The reaction O-Cr(C5H5)* + H2O → O-Cr(OH)* + CpH (co-reactant's ligand exchange; following O-H* + CrCp2 → O-Cr(C5H5)* + CpH; the grafted Cr is bonded to one O and one OH of the surface) on α-cristobalite SiO₂(101) terminated by 4.9 non-geminal single silanol groups per nm² (1.63 nm² slab cell) was studied in transition-state theory on RPBE//r2SCAN+rVV10 (remark: r2SCAN+rVV10 missed its lab check on barriers; a lower path may exist), where its log10 of the rate of crossing the barrier in s⁻¹ (from the gas at 1 Torr, per free site, 100 °C) equals -8.9, its log10 of the rate of crossing the barrier in s⁻¹ (from the gas at 1 Torr, per free site, 200 °C) equals -6.8, its log10 of the rate of crossing the barrier in s⁻¹ (from the gas at 1 Torr, per free site, 300 °C) equals -5.5, its log10 of the rate of crossing the barrier in s⁻¹ (from the gas at 1 Torr, per free site, 400 °C) equals -4.5, its log10 of the rate constant of crossing the barrier in s⁻¹ (from the adsorbed state, 100 °C) equals -3.4 and its log10 of the rate constant of crossing the barrier in s⁻¹ (from the adsorbed state, 200 °C) equals -0.2. The etch step (*Ge)GeH2F + H(g) → *Ge• + GeH3F(g) (H• breaking the last Ge-Ge back bond) on Ge(111), with one H on each top Ge atom (1.25 nm² cell) was studied in transition-state theory on r2SCAN+rVV10 (remark: this method missed its lab check on barriers; semilocal DFT tends to lower or remove radicals' barriers), where its log10 of the rate of crossing the barrier in s⁻¹ (from the gas at 1 Torr, per free site, 25 °C) equals 4.8, its log10 of the rate of crossing the barrier in s⁻¹ (from the gas at 1 Torr, per free site, 250 °C) equals 5.0 and its log10 of the rate of crossing the barrier in s⁻¹ (from the gas at 1 Torr, per free site, 600 °C) equals 5.1.